DFT results

neodymium monotelluride, (001) slab, about 10 Å thick, with manganese in place of the outermost neodymium by PBEsol → calculated band-gap energy 0.00 eV
PbCd3Se4 (space group Cm, monoclinic) by PET-MAD-S 1.6 (machine-learned potential) → Debye temperature ΘD from the average sound velocity 144.8 K
Al4ZrTiO10 (space group Amm2, orthorhombic), neutral Al vacancy (site 2 of 2), 48 atoms/cell by PBEsol (remark: doubtful: the cell isn't fully relaxed) → total magnetization of the cell 3 μB, max. atomic spin moment ms 0.554 μB
ordered ZrS1.75Se0.25 (space group Cm, monoclinic), freestanding sheet, 3-layer-thick film by TASK → IP 6.74 eV